First-principles data

MgO (Fm-3m), Ti on Mg's site next to a vacancy of Mg, charge -1, spin 1/2, about Cs symmetry, nucleus: O with 6 Mg at 2.08 to 2.14 Å, 4.69 Å from the atom with the most spin, mean of 2 alike by r²SCAN on HSE06 geometries (remark: in a test radical the isotropic part was over 25% off the all-electron value) => ¹⁷O isotropic hyperfine coupling constant -0.59 MHz, uniaxial hyperfine constant b of the oxygen-17 nucleus (A∥ = a + 2b) -0.17 MHz
sapphire (Al$_2$O$_3$), Mg-Mg pair (MgAl–MgAl), charge 0, spin 1, about Ci symmetry, nucleus: O with 3 Al at 1.82 to 1.94 Å and 1 Mg at 1.94 Å, 2.86 Å from the atom with the most spin, mean of 2 alike by HSE06 => ¹⁷O isotropic hyperfine coupling constant -1.12 MHz, uniaxial hyperfine constant b of the oxygen-17 nucleus (A∥ = a + 2b) -2.48 MHz, ¹⁷O quadrupole coupling constant 2.51 MHz, electric field gradient asymmetry parameter 0.28, Voronoi atomic spin population ρ 0.029 electrons, s contribution to the site's PAW-sphere spin magnetisation 0.001 electrons